Compound; Space group; System; Theory; a-axis lattice constant [angstrom]; Lattice constant b [angstrom]; Lattice parameter c [angstrom]; Mean dopant–neighbour distance over the 8 closest atoms [angstrom]; Lattice volume change on a per-atom basis [%]
S3Zr; #11; In-on-Zr substitution (In_{Zr}), 1 in 8; rVV10; 5.202; 3.722; 9.151; 2.881; 2.562